Simulation summary

At the rev-vdW-DF2 level, the reaction Al(N(CH3)2)3Cl* → Al(N(CH3)2)2Cl* + N(CH3)2* on Al/Cu-terminated θ-CuAl2(101) (remark: this method puts whole depositions too far uphill; the surface itself rearranges) shows a reaction energy E_rxn, non-interacting separate adsorbates of -0.54 eV.
At the rev-vdW-DF2//r2SCAN+rVV10 level, the ligand transfer F* + TiCl4 → Cl* + TiFCl3, which hands Cl to a top Zr atom (originally bonded to 5 F and 3 O; already with 1 Cl in place of as many F) on fluorinated m-ZrO₂(-111), F areal density 18.0 × 10¹⁴ cm⁻² (simulation cell with a 1.33 nm² cross-section parallel to the surface) (remark: not checked against measurements; the ligand ends on another atom; the starting surface has a lower form; the surface is metastable, as it has a lower form) shows a ΔE_r from isolated reactants to desorbed products of 0.09 eV and an E_des of the gaseous product of 0.06 eV.
According to rev-vdW-DF2, HCHO* dissociation to HCO* + H* over Si-terminated HfSi(210) (lattice constants b < c < a) (remark: not checked against measurements) has a reaction energy E_rxn, non-interacting separate adsorbates of 0.21 eV.
At the r2SCAN+rVV10//rev-vdW-DF2 level, the reaction cyclo[CCHCHCHCH]* → CHCHCHCCH* on Al-terminated NiAl(100) (remark: not checked against measurements) shows a reaction energy E_rxn, non-interacting separate adsorbates of -0.09 eV.
At the optB88-vdW//rev-vdW-DF2 level, bond scission in CH₃N(CH₃)CH₂CHN(CH₃)CH₃* to give CH₃N(CH₃)CHCH₂* and N(CH₃)₂* on NiSi(010) with a mixed Ni–Si termination (axis convention b < a < c) (remark: not checked against measurements) shows a reaction energy E_rxn, non-interacting separate adsorbates of -0.87 eV.
According to r2SCAN+rVV10, the reaction O-H* + O-TiBr3* → (O)2TiBr2* + HBr (later ligand exchange; following O-H* + TiBr4 → O-TiBr3* + HBr; the grafted Ti is bonded to one O and one OH of the surface) on amorphous SiO₂ surface bearing 4.1 OH groups per nm² (cell cross-section 1.45 nm² parallel to the surface) (remark: not checked against measurements; one patch of a glass that a learned potential made) has a net reaction energy to the desorbed, separated products of 0.57 eV, a reaction energy, final state = products on the surface before desorption of 0.22 eV and a product desorption energy of 0.35 eV.
At the rev-vdW-DF2 level, H₂O₂* decomposition to 2 OH* on the (111) surface of iridium already carrying 1.9 cyclopentadienyl (Cp) groups per square nanometer (1.61 nm² of surface per periodic cell) (remark: not checked against measurements; the layer has a lower arrangement that the search missed) shows a reaction energy E_rxn, non-interacting separate adsorbates of -2.55 eV.
According to r2SCAN+rVV10//rev-vdW-DF2, the dissociation of adsorbed SiH₂I₂ into adsorbed SiHI₂ and H on the Si-terminated (111) surface of C54-phase TiSi₂ with 8.8 preadsorbed Si atoms per nm² (1.36 nm² of surface per periodic cell) (remark: not checked against measurements) has a reaction energy E_rxn, non-interacting separate adsorbates of -0.79 eV.